At the GGA-PBEsol level, intermetallic Rh$_4$Ni$_2$AlIn$_5$ [I4/mmm] shows a density of states within about 0.4 eV of the Fermi energy of 0.442 states/eV per atom, a Hill-averaged shear modulus G$_H$ of 59.78 GPa, an E$_{Hill}$ of 160.1 GPa, a stiffness matrix element C11 of 255.3 GPa, a stiffness matrix element C12 of 103.4 GPa and a stiffness matrix element C13 of 143.2 GPa.

At the GGA-PBEsol level, intermetallic Ag$_2$Au$_4$In [Cm] shows a density of states within about 0.4 eV of the Fermi energy of 0.281 states/eV per atom, a largest normal-mode wavenumber at the simulation cell's Brillouin-zone center of 146.2 cm-1 and a mixing energy relative to Ag$_6$In and Au$_6$In in the C2/m structure of -41.39 meV/atom.

According to DFT-LDA, Ba3Sc2ZrO9 [P-3m1] (+4.5% biaxial strain in the (11-20) plane, other dimensions held) has a density of states within about 0.4 eV of the Fermi energy of 0.838 states/eV per atom.

At the WC level, the gallium boride GaB$_2$ [P6/mmm] shows a density of states within about 0.4 eV of the Fermi energy of 0.170 states/eV per atom.

At the TM level, VW$_3$Se$_4$Te$_4$ [Pmm2] shows a density of states within about 0.4 eV of the Fermi energy of 0.312 states/eV per atom.

At the HSE level, the tin lead telluride Sn$_2$PbTe$_3$ [P6$_3$22] shows a density of states within about 0.4 eV of the Fermi energy of 0.117 states/eV per atom and a largest normal-mode wavenumber at the simulation cell's Brillouin-zone center of 125.4 cm-1.

According to WC, intermetallic Pt$_2$Mg$_3$In [Pn-3m] (remark: doubtful) has a density of states within about 0.4 eV of the Fermi energy of 0.392 states/eV per atom.

At the DFT-LDA level, the ruthenium cobalt nickel silicide RuCo$_2$NiSi$_8$ [P4/mmm] (remark: doubtful) shows a density of states within about 0.4 eV of the Fermi energy of 0.354 states/eV per atom.

According to GGA-PBEsol, intermetallic Au$_2$In$_5$Sn$_3$ [P1] (remark: doubtful) has a density of states within about 0.4 eV of the Fermi energy of 0.402 states/eV per atom and a mixing energy relative to AuSn$_4$ and AuIn$_4$ in the Ccce structure of -10.81 meV/atom.

According to MS2, Sn4Ge3Si3 [R3m] has a density of states within about 0.4 eV of the Fermi energy of 0.141 states/eV per atom.

According to PBEsol+SOC, the cobalt nickel telluride CoNiTe$_4$ [P2/m] has a density of states within about 0.4 eV of the Fermi energy of 0.501 states/eV per atom.

At the DFT-LDA level, intermetallic Ni$_3$CuPt$_2$ [C2/m] shows a density of states within about 0.4 eV of the Fermi energy of 1.503 states/eV per atom, an electron spin polarization in an energy window around E$_F$ of -35.84 % and a largest on-site spin moment of 0.586 Bohr magnetons.